First-principles data

As2AuHf6 in P-62m, (10-10)-oriented surface, 19.3 Å thick | HSE06 | work function 4.0 eV
BaGe2YZn2 in P-3m1 | PET-OMat-S (machine-learned potential) | formation energy -0.6 eV per atom
β-Mn-type Al2CMo3, aluminum-site platinum, x_Pt = 6.25% | r2SCAN (remark: doubtful: the cells may differ in a second way, such as a distortion that only some of them made, so their differences needn't come from the stated change) | lattice parameter a 6.857 Å | average nearest-neighbor distance at the 12-coordinate dopant site 2.812 Å | volume change per atom 0.188 %
Br2ClY in C2/m | rVV10 | formation energy -2.3 eV per atom